Task: estimate the DFT (r2SCAN) result for SrSn$_3$Se$_4$ in #6.
Answer: mean atomic volume 28.7 A^3/atom

Task: estimate the DFT (r2SCAN) result for SmMn$_2$ in #63.
Answer: mean atomic volume 20.5 A^3/atom